With DFT-LDA, we obtain for tetragonal Ca2TeSe2 (I4/mmm) an absorption edge at α = 10 μm⁻¹ of 1.775 eV, a reflectance at 589 nm of 35.00 %, a RI at 589 nm of 3.751, a k at 589 nm of 0.714, a RI at 193 nm of 1.504 and a k at 193 nm of 1.827.
With DD-RSH-CAM, we obtain for tetragonal NbHf2AlO8 (I-4m2) (-2.4% biaxial (001) strain at constant perpendicular cell length) an absorption edge at α = 10 μm⁻¹ of 6.737 eV, a reflectance at 589 nm of 10.40 %, a RI at 589 nm of 1.952, a k at 589 nm of 0.000, a RI at 193 nm of 2.388 and a k at 193 nm of 0.087.
With HSE06 hybrid DFT, we obtain for monoclinic CdLi4N2 (C2/m) (+2.4% biaxial (0001) strain at constant perpendicular cell length) an absorption edge at α = 10 μm⁻¹ of 2.882 eV, a reflectance at 589 nm of 20.96 %, a RI at 589 nm of 2.689, a RI at 193 nm of 1.536 and a k at 193 nm of 1.534.
Calculations on orthorhombic MgSn2O3 (Pmn21) (+2% isotropic strain within the (001) plane) with LAK yield an absorption edge at α = 10 μm⁻¹ of 2.220 eV, a reflectance at 589 nm of 24.54 %, a k at 589 nm of 0.287, a RI at 193 nm of 1.669 and a k at 193 nm of 1.000.
Calculations on cubic double perovskite TaAlSr2O6 with r2SCAN0 yield an absorption edge at α = 10 μm⁻¹ of 6.882 eV, a reflectance at 589 nm of 9.994 %, a RI at 589 nm of 1.925, a k at 589 nm of 0.000, a RI at 193 nm of 2.411 and a k at 193 nm of 0.016.
With r2SCAN meta-GGA, we obtain for monoclinic Be3Pb3S2Se4 (Cm) (+1.5% axial strain in the [010] direction) an absorption edge at α = 10 μm⁻¹ of 2.413 eV, a reflectance at 589 nm of 28.84 %, a RI at 589 nm of 3.288, a k at 589 nm of 0.306, a RI at 193 nm of 1.783 and a k at 193 nm of 1.914.
With HSE06 hybrid DFT, we obtain for tetragonal VCa2O4 (I-42d) (in the ferromagnetic phase) an absorption edge at α = 10 μm⁻¹ of 6.325 eV, a reflectance at 589 nm of 8.545 %, a RI at 589 nm of 1.826, a k at 589 nm of 0.000, a RI at 193 nm of 2.340 and a k at 193 nm of 0.211.
With rev-vdW-DF2, we obtain for orthorhombic CuC2N3 (Cmcm) (+1.2% shear, axes [001] and [100]) an absorption edge at α = 10 μm⁻¹ of 2.616 eV, a reflectance at 589 nm of 19.25 %, a RI at 589 nm of 2.563, a k at 589 nm of 0.000, a RI at 193 nm of 1.503 and a k at 193 nm of 1.272.
Calculations on tetragonal Zn3Se2Te (I-4m2) with PBE0-1/3 yield an absorption edge at α = 10 μm⁻¹ of 4.326 eV, a reflectance at 589 nm of 17.95 %, a RI at 589 nm of 2.470, a k at 589 nm of 0.000, a RI at 193 nm of 3.080 and a k at 193 nm of 1.204.
With TASK, we obtain for cubic ordered Hg0.75Cd0.25S (P-43m) (in the unit cell of Pb3CdS4) an absorption edge at α = 10 μm⁻¹ of 1.732 eV, a reflectance at 589 nm of 25.00 %, a RI at 589 nm of 2.815, a k at 589 nm of 0.678, a RI at 193 nm of 1.529 and a k at 193 nm of 0.058.
With DFT (PBEsol), we obtain for cubic LuAgRb2F6 (Fm-3m) (remark: doubtful: two programs disagree under PBEsol) an absorption edge at α = 10 μm⁻¹ of 5.588 eV.
With HSE06 hybrid DFT, we obtain for monoclinic In2CuNaSe4 (C2) an absorption edge at α = 10 μm⁻¹ of 2.465 eV, a reflectance at 589 nm of 22.52 %, a RI at 589 nm of 2.773, a k at 589 nm of 0.284, a RI at 193 nm of 2.289 and a k at 193 nm of 1.403.
With GW (G₀W₀@PBE), we obtain for AuS2TaO7 (Cmcm) an absorption edge at α = 10 μm⁻¹ of 4.942 eV, a reflectance at 589 nm of 11.16 %, a RI at 589 nm of 2.003, a k at 589 nm of 0.000, a RI at 193 nm of 2.716 and a k at 193 nm of 0.740.
Calculations on cubic Xe (Im-3m) (P = 1 GPa) with rVV10 yield an absorption edge at α = 10 μm⁻¹ of 6.735 eV, a reflectance at 589 nm of 7.751 %, a RI at 589 nm of 1.772, a k at 589 nm of 0.000, a RI at 193 nm of 2.306 and a k at 193 nm of 0.115. When Xe (solid, Fm-3m) at ambient pressure is measured, the refractive index is 1.49 (40 K).
With DD-r2SCANH, we obtain for spinel Ni2GeO4 (P = 7.5 GPa) an absorption edge at α = 10 μm⁻¹ of 4.395 eV, a reflectance at 589 nm of 11.55 %, a RI at 589 nm of 2.029, a k at 589 nm of 0.000, a RI at 193 nm of 2.489 and a k at 193 nm of 0.311.
With r2SCAN meta-GGA, we obtain for CaAgSb (Pnma) an absorption edge at α = 10 μm⁻¹ of 1.604 eV, a reflectance at 589 nm of 45.27 %, a RI at 589 nm of 4.588, a k at 589 nm of 1.520, a RI at 193 nm of 1.340 and a k at 193 nm of 1.653.
Calculations on cubic YPb2SbO6 (Fm-3m) (in the unit cell of Ba2YSbO6) with DFT (PBEsol) yield an absorption edge at α = 10 μm⁻¹ of 3.248 eV, a reflectance at 589 nm of 22.29 %, a RI at 589 nm of 2.789, a k at 589 nm of 0.000, a RI at 193 nm of 1.530 and a k at 193 nm of 1.645.
With TASK, we obtain for orthorhombic AgFr4Br3 (Cmmm) an absorption edge at α = 10 μm⁻¹ of 3.814 eV, a reflectance at 589 nm of 6.080 %, a RI at 589 nm of 1.655, a k at 589 nm of 0.000, a RI at 193 nm of 1.739 and a k at 193 nm of 0.155.
With r2SCAN meta-GGA, we obtain for monoclinic ordered In0.75Ga0.25As0.75P0.25 (Cm) an absorption edge at α = 10 μm⁻¹ of 1.933 eV, a reflectance at 589 nm of 38.18 %, a RI at 589 nm of 4.085, a k at 589 nm of 0.757, a RI at 193 nm of 1.255 and a k at 193 nm of 2.539.
With DFT (PBEsol), we obtain for monoclinic SnCd3Si2O8 (C2/m) an absorption edge at α = 10 μm⁻¹ of 2.039 eV, a reflectance at 589 nm of 24.18 %, a RI at 589 nm of 2.773, a k at 589 nm of 0.628, a RI at 193 nm of 1.990 and a k at 193 nm of 0.742.
With DFT (PBEsol), we obtain for trigonal Pb2BaTe3 (P-3m1) an absorption edge at α = 10 μm⁻¹ of 1.773 eV, a reflectance at 589 nm of 52.35 %, a RI at 589 nm of 5.787, a k at 589 nm of 1.587, a RI at 193 nm of 1.313 and a k at 193 nm of 1.294.
With r2SCAN meta-GGA, we obtain for trigonal NiKO6I (P312) (+2.4% axial strain in the [0001] direction) an absorption edge at α = 10 μm⁻¹ of 1.939 eV, a RI at 589 nm of 3.102 and a k at 193 nm of 0.614.
Calculations on orthorhombic PbBF5 (Pmn21) with MGGAC yield an absorption edge at α = 10 μm⁻¹ of 6.108 eV, a reflectance at 589 nm of 5.871 %, a RI at 589 nm of 1.640, a k at 589 nm of 0.000, a RI at 193 nm of 2.124 and a k at 193 nm of 1.045.
With r2SCAN meta-GGA, we obtain for 18R-ZnS (remark: doubtful) an absorption edge at α = 10 μm⁻¹ of 4.157 eV and a k at 589 nm of 0.000.